tetragonal Ga2Au6CaBa [P4mm, tetragonal], (2,2) superlattice
functional: MACE-MPA-0 (machine-learned potential)
remark: doubtful: it relaxed to a cell whose proportions differ from the given one's by over 8%
energy of formation: -0.53 eV/atom